{"formula": "vanadium tetrafluoride", "sg": "Fdd2, no. 43", "xc": "r2SCAN+U+rVV10", "enthalpy of formation [eV atom⁻¹]": -2.94, "lab value": "VF4 (hexagonal): formation enthalpy -1403.3 kJ/mol (298 K)"}
{"formula": "TiFe3Li4O8", "sg": "C2/m, no. 12", "xc": "r2SCAN+U", "largest atom-resolved magnetic moment [μB]": 3.97, "saturation magnetization [T]": 0.00, "E(lowest non-FM order) − E(FM) [meV per magnetic atom]": -4}
{"formula": "CoCaLi2O4", "sg": "I-42m, no. 121", "xc": "r2SCAN meta-GGA", "calculated energy gap [eV]": 1.12}
{"formula": "SnBi2K2Se6", "sg": "P-31m, no. 162", "xc": "r2SCAN+rVV10", "mass per unit volume [g/cc]": 5.35, "energy relative to competing phases [meV/atom]": 37, "cohesive energy Ec [eV atom⁻¹]": 3.18}
{"formula": "HgCs2S2", "sg": "I4/mmm, no. 139", "xc": "r2SCAN meta-GGA", "enthalpy of formation [eV atom⁻¹]": -1.03}
{"formula": "BaP2N4", "sg": "Ima2, no. 46", "xc": "GGA-PBE", "K0 [GPa]": 121}
{"formula": "PbB6O10", "sg": "C2/c, no. 15", "xc": "HSE06 hybrid DFT", "mean atomic volume [A^3/atom]": 11.8}
{"formula": "CoNa3O4", "sg": "Pmn21, no. 31", "xc": "r2SCAN+U", "largest atom-resolved magnetic moment [μB]": 2.41, "saturation magnetization [T]": 0.40, "E(lowest non-FM order) − E(FM) [meV per magnetic atom]": 2}
{"formula": "Au4NaCs3", "sg": "Pmmn, no. 59", "xc": "HSE06 hybrid DFT", "calculated energy gap [eV]": 0.76}
{"formula": "BeNiB", "sg": "Pnma, no. 62", "case": "no spin", "xc": "r2SCAN meta-GGA", "shear modulus μ [GPa]": 93, "E [GPa]": 240}
{"formula": "SrRh6As4", "sg": "P-6m2", "xc": "r2SCAN meta-GGA", "calculated energy gap [eV]": 0.00}
{"formula": "strontium iodate", "sg": "P-3, no. 147", "xc": "HSE06 hybrid DFT", "calculated direct gap Eg^dir [eV]": 5.69}